Calculated properties

Compound & Symmetry & System & Theory & Remark & Result \\
\hline
bixbyite In$_{2}$O$_{3}$ & No. 206 & O$_{i}$–Si$_{In}$, q = +2, S = 1/2, 6-fold coordinated In site with a mean O–In distance of 2.19 Å, approximate C1 symmetry & r2SCAN on HSE06 geometries & - & net unpaired spin on all indium atoms combined 0.00 electrons; net unpaired spin on all oxygen atoms combined 1.01 electrons; net unpaired spin on all silicon atoms combined -0.01 electrons \\
Ca-doped SrTiO$_{3}$ perovskite (4 Ca replacing Sr per 8 f.u.) & - & one quasi-random cell, (001) film at -2% biaxial strain, space group P42mc & r2SCAN+rVV10 & not checked against measurements; for one orientation of the dopants & largest O displacement magnitude u$_{max}$ from ideal positions 0.37 Å \\